{"formula": "SnHfGeSiO₈", "sg": "#2", "xc": "r²SCAN", "energy of mixing ΔE_mix (reference states: Sn₂GeSiO₈ and Hf₂GeSiO₈, both in space group C2/m) [meV atom⁻¹]": 8.609}
{"formula": "Si₃GeSn₂", "sg": "#119", "case": "(100)-oriented surface, film thickness: 8.3 Å, termination: H", "xc": "PW91", "remark": "doubtful: it includes the strain energy of another functional's geometry", "excess energy per unit surface area vs. the bulk and free H₂ molecules [J/m2]": 0.139}
{"formula": "CuMg₃Cl₈", "sg": "#10", "xc": "LDA", "magnetic moment per atom [μ_B/atom]": 0.08}
{"formula": "La3YTa2Nb2O16", "sg": "C2", "xc": "r²SCAN", "volumetric mass density [g/cc]": 6.730, "avg. NN distance rNN [Å]": 1.974, "a [Å]": 7.876, "b-axis length [Å]": 11.36, "unit-cell parameter c [Å]": 7.239, "lattice parameter β (conventional cell) [°]": 93.95}